DFT results

In-Ga-Zn oxide (amorphous, 3:2:1 metal atomic ratio), O atom (bonded to 2 In and 1 Ga at 1.82 to 2.14 Å), quenched structure 3, no defects by r²SCAN (remark: such values missed their lab check; a learned potential made the glass) -> ¹⁷O quadrupole coupling constant (C_Q) -4.15 MHz, asymmetry parameter η of the electric field gradient tensor 0.87